Simulation summary

## InTaS2 [R3m]
r²SCAN results
calculated band gap: 0.00 eV

## Hg2Zn2(SO4)3 [C2/c]
the Bethe-Salpeter equation (on r2SCAN's bands) results
binding energy of the lowest singlet exciton by the Bethe-Salpeter equation: 0.881 eV
height of the first bright exciton above the lowest singlet: 0.000 meV
separation of the lowest singlet from the first that isn't dark: 0.000 meV
total oscillator strength of the first bright exciton: 0.91 per nm³
best-polarised oscillator strength of the first bright exciton: 2.7 per nm³
height of the lowest singlet exciton above the lowest triplet: 843.5 meV

## LaTaF8 [P-4]
r²SCAN results
energy above competing phases: 9 meV/atom

## AlSeBr [Pnma]
r2SCAN+rVV10 results
highest vibration at Γ, without the longitudinal shift: 467 cm⁻¹
strongest Raman line between 120 and 400 cm⁻¹: 156 cm⁻¹
scattering efficiency of the strongest Raman line between 120 and 400 cm⁻¹: 675.2 10⁻⁹ per cm and steradian
scattering efficiency of all the Raman lines between 120 and 400 cm⁻¹, longitudinal ones aside: 763.9 10⁻⁹ per cm and steradian
share of the strongest Raman line between 120 and 400 cm⁻¹ in the spectrum's area: 53 %

## anti-ReO3-type Na3N
r2SCAN+rVV10 results
calculated band gap: 0.00 eV

## SrHgTi2O6 [Pmc21]
r²SCAN results
formation energy: -2.76 eV per atom

## Hg2Ta3S6 [P-6m2]
vdW-DF-cx results
calculated band gap: 0.00 eV

## ZrSiS [P4/nmm]
r²SCAN results
mean ε2 of the transitions between bands from 800 to 2500 nm: 10.8
mean absorption of a small sphere in water from 700 to 1350 nm: 5.9 μm² per μm³
mean absorption of a small sphere in water from 400 to 700 nm: 11.7 μm² per μm³

## β-SnS
vdW-DF-cx results
formation energy: -0.51 eV per atom
experiment: SnS (Pnma): formation enthalpy -24 kcal/mol (298 K)

## GaTeCl [Pmn2_1]
r2SCAN+D4 with independent particles and HSE06's gap results
Abbe number: 10.7

## Pb3S2I2 [R-3m]
r2SCAN+rVV10 results
formation energy: -0.68 eV per atom

## CeBiO3(IO3) [Pca2_1]
r2SCAN+D4 results
net magnetic moment: 0.00 μB per atom